{"formula": "amorphous (SiO₂)₀.₇₁₈(La₂O₃)₀.₁₈₆(Al₂O₃)₀.₀₉₆", "xc": "r²SCAN+U with HSE06's shift", "remark": "a learned potential made the glass", "theoretical optical band gap (Tauc) [eV]": 6.424, "optical constant n at 633 nm": 1.701}
{"formula": "amorphous Sb₁₇Te₄₇Se₃₆", "xc": "r²SCAN with HSE06's shift", "theoretical optical band gap (Tauc) [eV]": 0.903, "optical constant n at 1550 nm": 3.787}
{"formula": "amorphous Si89La6P5 oxide", "xc": "r²SCAN+U with HSE06's shift", "remark": "a learned potential made the glass", "theoretical optical band gap (Tauc) [eV]": 6.845, "optical constant n at 633 nm": 1.516}
{"formula": "amorphous Ge₄₃Sb₁₈Te₃₉", "xc": "r²SCAN with HSE06's shift", "remark": "a learned potential made the glass; this method failed a lab check: Tauc gap, between like materials", "theoretical optical band gap (Tauc) [eV]": 0.306}
{"formula": "amorphous Si₀.₇₁La₀.₂B₀.₀₉O₁.₅₆₅N₀.₁₉₃", "xc": "r²SCAN+U with HSE06's shift", "remark": "a learned potential made the glass", "theoretical optical band gap (Tauc) [eV]": 5.613, "optical constant n at 633 nm": 1.675}
{"formula": "amorphous As₁₇Te₃₀Se₅₃", "xc": "r²SCAN with HSE06's shift", "theoretical optical band gap (Tauc) [eV]": 1.170, "optical constant n at 1550 nm": 3.161}
{"formula": "amorphous Si20Ge19As15Te46", "xc": "r²SCAN with HSE06's shift", "remark": "a learned potential made the glass; this method failed a lab check: Tauc gap, between like materials", "theoretical optical band gap (Tauc) [eV]": 0.660}
{"formula": "amorphous Ge37Te55Se8", "xc": "r²SCAN with HSE06's shift", "remark": "a learned potential made the glass; this method failed a lab check: Tauc gap, between like materials", "theoretical optical band gap (Tauc) [eV]": 0.465}
{"formula": "amorphous Ga₈Sb₁₈Te₇₄", "xc": "r²SCAN with HSE06's shift", "remark": "a learned potential made the glass; this method failed a lab check: Tauc gap, between like materials", "theoretical optical band gap (Tauc) [eV]": 0.620}
{"formula": "amorphous As26Te74", "xc": "r²SCAN with HSE06's shift", "theoretical optical band gap (Tauc) [eV]": 0.781}
{"formula": "amorphous As₁₉Te₅₉Se₂₂", "xc": "r²SCAN with HSE06's shift", "theoretical optical band gap (Tauc) [eV]": 0.880}
{"formula": "amorphous Sb₁₇Se₆₈S₁₅", "xc": "r²SCAN with HSE06's shift", "theoretical optical band gap (Tauc) [eV]": 1.620, "optical constant n at 1550 nm": 2.710}